TiTaN in P21/m, #11 | r²SCAN | ρ 10.49 g cm⁻³ | decomposition energy ΔEd (compound minus competing phases) 47 meV atom⁻¹ | cohesive energy of the solid 7.07 eV/atom | density of states at the Fermi level 0.25 per eV per atom